Simulation summary

Q: What does r²SCAN+U+rVV10 give for Rb3Ag2FeCl9 (space group P-3m1, #164)?
A: The nearest neighbours (Fe–Cl) is 2.39 Å, the nearest neighbours (Ag–Cl) is 2.53 Å and the nearest neighbours (Rb–Cl) is 3.49 Å.

Q: What does r2SCAN meta-GGA give for EuIn (space group P4/mmm)?
A: The absorption of a small sphere in water (400 to 700 nm) is 16 μm²/μm³ and the absorption of a small sphere in water (700 to 1350 nm) is 7.5 μm²/μm³.